## non-crystalline In–Ga–Zn oxide with [In]:[Ga]:[Zn] = 2:1:3, Zn atom (neighbours O at 1.91, 1.92 and 2.09 Å; H at 1.67 Å; nearest metal Zn at 2.69 Å; 1.67 Å from the defect) at interstitial H (charge -1; as H on metal; nearest metals Zn at 1.7 Å, Zn at 1.7 Å, Zn at 2.5 Å, Zn at 2.7 Å and In at 3.0 Å)
r²SCAN results
remark: not checked against measurements; a learned potential made the glass; usually not the lowest form at this charge; includes a lasting rearrangement of the glass; without the cell's charged background, about 0.2 eV higher per unit of positive charge; with the core hole its sign may differ
Zn 1s binding energy shift in the initial-state approximation, relative to the Zn mean in the pristine film: 0.57 eV
initial-state Zn 1s core-level binding energy shift relative to the same atom in the defect-free structure: 0.27 eV

## non-crystalline In–Ga–Zn oxide with [In]:[Ga]:[Zn] = 2:1:2, Zn atom (bonded to 4 O; 2.88 Å from the defect) at interstitial H (charge +1; as a hydroxyl; nearest metals Zn at 2.5 Å, In at 2.6 Å, In at 2.7 Å, Zn at 2.9 Å and In at 3.1 Å)
r²SCAN results
remark: not checked against measurements; a learned potential made the glass; without the cell's charged background, about 0.2 eV higher per unit of positive charge; with the core hole its sign may differ
Zn 1s binding energy shift in the initial-state approximation, relative to the Zn mean in the pristine film: -0.15 eV
initial-state Zn 1s core-level binding energy shift relative to the same atom in the defect-free structure: -0.11 eV

## non-crystalline In–Ga–Zn oxide with [In]:[Ga]:[Zn] = 3:2:1, Zn atom (bonded to 5 O; 2.48 Å from the defect) at an O vacancy (charge 0; the missing O was bonded to 1 In, 2 Ga and 1 Zn; nearest metals Ga at 1.8 Å, In at 1.8 Å, Zn at 2.5 Å, Ga at 2.5 Å and Ga at 3.5 Å)
r²SCAN results
remark: not checked against measurements; a learned potential made the glass; with the core hole its sign may differ
Zn 1s binding energy shift in the initial-state approximation, relative to the Zn mean in the pristine film: 0.43 eV
initial-state Zn 1s core-level binding energy shift relative to the same atom in the defect-free structure: 0.18 eV

## a-Ga-Zn-O (cation ratio Ga:Zn = 1:2), Zn atom (bonded to 4 O; to 3 O without the defect; 2.45 Å from the defect) at interstitial H (charge -1; as a hydroxyl; nearest metals Zn at 2.4 Å, Zn at 2.5 Å, Zn at 2.6 Å, Zn at 2.6 Å and Ga at 3.2 Å)
r²SCAN results
remark: not checked against measurements; a learned potential made the glass; metals trap two of the electrons, and in HSE06 such forms are almost never as stable as charge +1; includes a lasting rearrangement of the glass; without the cell's charged background, about 0.2 eV higher per unit of positive charge; with the core hole its sign may differ
Zn 1s binding energy shift in the initial-state approximation, relative to the Zn mean in the pristine film: 0.31 eV
initial-state Zn 1s core-level binding energy shift relative to the same atom in the defect-free structure: -0.11 eV

## amorphous Ga-Zn oxide (Ga:Zn = 1:1), Zn atom (neighbours O at 1.89, 1.95, 1.99 and 2.06 Å; nearest metal Ga at 2.82 Å), defect-free, quenched sample 8
r²SCAN results
remark: not checked against measurements; a learned potential made the glass
Zn 1s binding energy shift in the initial-state approximation, relative to the Zn mean in the pristine film: 0.04 eV

## non-crystalline In–Ga–Zn oxide with [In]:[Ga]:[Zn] = 1:4:1, Zn atom (neighbours O at 1.92, 1.92 and 1.93 Å; H at 1.67 Å; nearest metal Zn at 2.62 Å; 1.67 Å from the defect) at an O vacancy holding two H (charge +2; as one H on metal and a hydroxyl; the missing O was bonded to 1 In, 1 Ga and 2 Zn; nearest metals Zn at 1.9 Å, Zn at 2.0 Å, Ga at 2.2 Å, In at 2.4 Å and Ga at 3.5 Å)
r²SCAN results
remark: not checked against measurements; a learned potential made the glass; the structure isn't a minimum in HSE06; without the cell's charged background, about 0.2 eV higher per unit of positive charge; with the core hole its sign may differ
Zn 1s binding energy shift in the initial-state approximation, relative to the Zn mean in the pristine film: 0.81 eV
initial-state Zn 1s core-level binding energy shift relative to the same atom in the defect-free structure: 0.82 eV

## non-crystalline In–Ga–Zn oxide with [In]:[Ga]:[Zn] = 2:3:1, Zn atom (neighbours O at 1.89, 1.95, 1.98 and 2.30 Å; nearest metal Ga at 3.00 Å), quenched sample no. 5, free of defects
r²SCAN results
remark: not checked against measurements; a learned potential made the glass
Zn 1s binding energy shift in the initial-state approximation, relative to the Zn mean in the pristine film: -0.14 eV

## a-In-Zn-O (cation ratio In:Zn = 1:2), Zn atom (bonded to 4 O; 3.03 Å from the defect) at interstitial H (charge -1; as a hydroxyl; nearest metals Zn at 2.4 Å, In at 2.5 Å, Zn at 2.6 Å, In at 2.7 Å and Zn at 2.7 Å)
r²SCAN results
remark: not checked against measurements; a learned potential made the glass; it may ionize in a larger cell; metals trap two of the electrons, and in HSE06 such forms are almost never as stable as charge +1; without the cell's charged background, about 0.2 eV higher per unit of positive charge; with the core hole its sign may differ
Zn 1s binding energy shift in the initial-state approximation, relative to the Zn mean in the pristine film: 0.12 eV
initial-state Zn 1s core-level binding energy shift relative to the same atom in the defect-free structure: 0.06 eV

## amorphous In-Ga-Zn oxide (In:Ga:Zn = 1:1:2), Zn atom (bonded to 4 O; 3.48 Å from the defect) at interstitial H (charge -1; as a hydroxyl; nearest metals Zn at 2.2 Å, In at 2.4 Å, Zn at 2.4 Å, Zn at 2.7 Å and Zn at 3.0 Å)
r²SCAN results
remark: not checked against measurements; a learned potential made the glass; it may ionize in a larger cell; metals trap two of the electrons, and in HSE06 such forms are almost never as stable as charge +1; without the cell's charged background, about 0.2 eV higher per unit of positive charge; with the core hole its sign may differ
Zn 1s binding energy shift in the initial-state approximation, relative to the Zn mean in the pristine film: -0.17 eV
initial-state Zn 1s core-level binding energy shift relative to the same atom in the defect-free structure: -0.01 eV

## non-crystalline In–Ga–Zn oxide with [In]:[Ga]:[Zn] = 5:1:3, Zn atom (bonded to 4 O; 3.11 Å from the defect) at interstitial H (charge -1; as a hydroxyl; nearest metals Zn at 2.4 Å, Zn at 2.5 Å, In at 2.7 Å, In at 3.0 Å and Zn at 3.1 Å)
r²SCAN results
remark: not checked against measurements; a learned potential made the glass; it may ionize in a larger cell; metals trap two of the electrons, and in HSE06 such forms are almost never as stable as charge +1; without the cell's charged background, about 0.2 eV higher per unit of positive charge; with the core hole its sign may differ
Zn 1s binding energy shift in the initial-state approximation, relative to the Zn mean in the pristine film: -0.34 eV
initial-state Zn 1s core-level binding energy shift relative to the same atom in the defect-free structure: 0.06 eV

## a-Ga-Zn-O (cation ratio Ga:Zn = 1:5), Zn atom (neighbours O at 1.92, 2.05 and 2.12 Å; H at 1.63 Å; nearest metal Zn at 2.95 Å; 1.63 Å from the defect) at an O vacancy holding one H (charge +1; as H on metal; the missing O was bonded to 4 Zn; nearest metals Zn at 1.8 Å, Zn at 1.9 Å, Zn at 2.6 Å, Zn at 2.7 Å and Zn at 3.1 Å)
r²SCAN results
remark: not checked against measurements; a learned potential made the glass; without the cell's charged background, about 0.2 eV higher per unit of positive charge; with the core hole its sign may differ
Zn 1s binding energy shift in the initial-state approximation, relative to the Zn mean in the pristine film: 1.05 eV
initial-state Zn 1s core-level binding energy shift relative to the same atom in the defect-free structure: 0.64 eV

## non-crystalline In–Ga–Zn oxide with [In]:[Ga]:[Zn] = 3:1:1, Zn atom (bonded to 5 O; to 4 O without the defect; 2.56 Å from the defect) at interstitial H (charge -1; as a hydroxyl; nearest metals Zn at 2.6 Å, In at 2.9 Å, In at 2.9 Å, Ga at 3.0 Å and In at 3.1 Å)
r²SCAN results
remark: not checked against measurements; a learned potential made the glass; it may ionize in a larger cell; metals trap two of the electrons, and in HSE06 such forms are almost never as stable as charge +1; without the cell's charged background, about 0.2 eV higher per unit of positive charge; with the core hole its sign may differ
Zn 1s binding energy shift in the initial-state approximation, relative to the Zn mean in the pristine film: -0.29 eV
initial-state Zn 1s core-level binding energy shift relative to the same atom in the defect-free structure: -0.43 eV

## amorphous In-Zn oxide (In:Zn = 1:3), Zn atom (bonded to 4 O; 3.04 Å from the defect) at two interstitial H from a split H2 (charge 0; as one H on metal and a hydroxyl; the metals nearest to either H are Zn at 1.6 Å, Zn at 1.7 Å, Zn at 2.5 Å, Zn at 2.5 Å and In at 2.7 Å)
r²SCAN results
remark: not checked against measurements; a learned potential made the glass; includes a lasting rearrangement of the glass; with the core hole its sign may differ
Zn 1s binding energy shift in the initial-state approximation, relative to the Zn mean in the pristine film: 0.00 eV
initial-state Zn 1s core-level binding energy shift relative to the same atom in the defect-free structure: 0.33 eV

## non-crystalline In–Ga–Zn oxide with [In]:[Ga]:[Zn] = 1:3:2, Zn atom (bonded to 4 O; 3.45 Å from the defect) at an O vacancy (charge 0; the missing O was bonded to 2 In and 1 Ga; nearest metals In at 1.3 Å, In at 1.8 Å, Ga at 2.9 Å, Zn at 3.3 Å and Zn at 3.5 Å)
r²SCAN results
remark: not checked against measurements; a learned potential made the glass; with the core hole its sign may differ
Zn 1s binding energy shift in the initial-state approximation, relative to the Zn mean in the pristine film: -0.18 eV
initial-state Zn 1s core-level binding energy shift relative to the same atom in the defect-free structure: 0.06 eV

## a-In-Zn-O (cation ratio In:Zn = 5:1), Zn atom (bonded to 5 O; to 4 O without the defect; 3.92 Å from the defect) at an O vacancy (charge +2; the missing O was bonded to 4 In; nearest metals In at 2.0 Å, In at 2.5 Å, In at 2.9 Å, In at 3.0 Å and Zn at 3.2 Å)
r²SCAN results
remark: not checked against measurements; a learned potential made the glass; includes a lasting rearrangement of the glass; without the cell's charged background, about 0.2 eV higher per unit of positive charge; with the core hole its sign may differ
Zn 1s binding energy shift in the initial-state approximation, relative to the Zn mean in the pristine film: -0.69 eV
initial-state Zn 1s core-level binding energy shift relative to the same atom in the defect-free structure: -0.36 eV

## non-crystalline In–Ga–Zn oxide with [In]:[Ga]:[Zn] = 3:1:2, Zn atom (bonded to 5 O; 3.56 Å from the defect) at interstitial H (charge +1; as a hydroxyl; nearest metals In at 2.4 Å, In at 2.4 Å, Ga at 2.4 Å, Zn at 2.6 Å and Zn at 3.2 Å)
r²SCAN results
remark: not checked against measurements; a learned potential made the glass; without the cell's charged background, about 0.2 eV higher per unit of positive charge; with the core hole its sign may differ
Zn 1s binding energy shift in the initial-state approximation, relative to the Zn mean in the pristine film: -0.24 eV
initial-state Zn 1s core-level binding energy shift relative to the same atom in the defect-free structure: 0.10 eV

## non-crystalline In–Ga–Zn oxide with [In]:[Ga]:[Zn] = 2:1:1, Zn atom (bonded to 3 O; to 4 O without the defect; 3.50 Å from the defect) at an O vacancy with one H 2.1 Å away (charge -1; as H on metal; the missing O was bonded to 2 In and 1 Ga; the metals nearest to the vacant site are Ga at 1.5 Å, In at 1.7 Å, In at 2.3 Å, Ga at 3.8 Å and In at 3.9 Å)
r²SCAN results
remark: not checked against measurements; a learned potential made the glass; metals trap two of the electrons, and in HSE06 such forms are almost never as stable as charge +1; without the cell's charged background, about 0.2 eV higher per unit of positive charge; with the core hole its sign may differ
Zn 1s binding energy shift in the initial-state approximation, relative to the Zn mean in the pristine film: 0.43 eV
initial-state Zn 1s core-level binding energy shift relative to the same atom in the defect-free structure: 0.30 eV

## a-In-Zn-O (cation ratio In:Zn = 2:1), Zn atom (neighbours O at 2.11, 2.11, 2.16 and 2.37 Å; H at 1.59 Å; nearest metal Zn at 2.75 Å; 1.59 Å from the defect) at interstitial H (charge -1; as H on metal; nearest metals Zn at 1.6 Å, Zn at 2.2 Å, Zn at 2.7 Å, In at 2.8 Å and Zn at 3.0 Å)
r²SCAN results
remark: not checked against measurements; a learned potential made the glass; usually not the lowest form at this charge; includes a lasting rearrangement of the glass; without the cell's charged background, about 0.2 eV higher per unit of positive charge; with the core hole its sign may differ
Zn 1s binding energy shift in the initial-state approximation, relative to the Zn mean in the pristine film: 0.78 eV
initial-state Zn 1s core-level binding energy shift relative to the same atom in the defect-free structure: 0.14 eV

## non-crystalline In–Ga–Zn oxide with [In]:[Ga]:[Zn] = 1:1:4, Zn atom (bonded to 4 O; 3.89 Å from the defect) at interstitial H (charge -1; as H on metal; nearest metals Zn at 1.7 Å, In at 2.0 Å, Zn at 2.8 Å, In at 3.3 Å and Zn at 3.4 Å)
r²SCAN results
remark: not checked against measurements; a learned potential made the glass; usually not the lowest form at this charge; without the cell's charged background, about 0.2 eV higher per unit of positive charge; with the core hole its sign may differ
Zn 1s binding energy shift in the initial-state approximation, relative to the Zn mean in the pristine film: -0.34 eV
initial-state Zn 1s core-level binding energy shift relative to the same atom in the defect-free structure: -0.12 eV

## amorphous phase of InGaZnO4 (270 K/ps quench), Zn atom (bonded to 4 O; 3.18 Å from the defect) at interstitial H (charge +1; as a hydroxyl; nearest metals Zn at 2.3 Å, Zn at 2.6 Å, In at 2.7 Å, Ga at 2.7 Å and Zn at 2.7 Å)
r²SCAN results
remark: not checked against measurements; a learned potential made the glass; without the cell's charged background, about 0.2 eV higher per unit of positive charge; with the core hole its sign may differ
Zn 1s binding energy shift in the initial-state approximation, relative to the Zn mean in the pristine film: -0.19 eV
initial-state Zn 1s core-level binding energy shift relative to the same atom in the defect-free structure: -0.01 eV

## a-In-Zn-O (cation ratio In:Zn = 1:5), Zn atom (bonded to 4 O; 3.36 Å from the defect) at interstitial H (charge -1; as H on metal; nearest metals Zn at 1.7 Å, In at 1.9 Å, Zn at 2.7 Å, Zn at 2.8 Å and Zn at 3.0 Å)
r²SCAN results
remark: not checked against measurements; a learned potential made the glass; usually not the lowest form at this charge; includes a lasting rearrangement of the glass; without the cell's charged background, about 0.2 eV higher per unit of positive charge; with the core hole its sign may differ
Zn 1s binding energy shift in the initial-state approximation, relative to the Zn mean in the pristine film: -0.11 eV
initial-state Zn 1s core-level binding energy shift relative to the same atom in the defect-free structure: 0.18 eV

## non-crystalline In–Ga–Zn oxide with [In]:[Ga]:[Zn] = 1:3:6, Zn atom (bonded to 3 O; to 4 O without the defect; 1.92 Å from the defect) at an O vacancy (charge 0; the missing O was bonded to 1 Ga and 3 Zn; nearest metals Zn at 1.7 Å, Zn at 1.7 Å, Zn at 1.9 Å, Ga at 2.1 Å and Ga at 3.3 Å)
r²SCAN results
remark: not checked against measurements; a learned potential made the glass; with the core hole its sign may differ
Zn 1s binding energy shift in the initial-state approximation, relative to the Zn mean in the pristine film: 0.65 eV
initial-state Zn 1s core-level binding energy shift relative to the same atom in the defect-free structure: 0.19 eV

## non-crystalline In–Ga–Zn oxide with [In]:[Ga]:[Zn] = 1:2:1, Zn atom (bonded to 4 O; 3.78 Å from the defect) at an O vacancy holding one H (charge +1; as H on metal; the missing O was bonded to 2 In, 1 Ga and 1 Zn; nearest metals Zn at 2.0 Å, In at 2.2 Å, In at 2.3 Å, Ga at 2.5 Å and In at 3.3 Å)
r²SCAN results
remark: not checked against measurements; a learned potential made the glass; without the cell's charged background, about 0.2 eV higher per unit of positive charge; with the core hole its sign may differ
Zn 1s binding energy shift in the initial-state approximation, relative to the Zn mean in the pristine film: 0.42 eV
initial-state Zn 1s core-level binding energy shift relative to the same atom in the defect-free structure: -0.01 eV

## a-Ga-Zn-O (cation ratio Ga:Zn = 2:1), Zn atom (bonded to 4 O; 3.25 Å from the defect) at an O vacancy (charge 0; the missing O was bonded to 3 Ga; nearest metals Ga at 1.4 Å, Ga at 1.9 Å, Ga at 2.7 Å, Zn at 3.2 Å and Ga at 3.5 Å)
r²SCAN results
remark: not checked against measurements; a learned potential made the glass; with the core hole its sign may differ
Zn 1s binding energy shift in the initial-state approximation, relative to the Zn mean in the pristine film: -0.34 eV
initial-state Zn 1s core-level binding energy shift relative to the same atom in the defect-free structure: -0.10 eV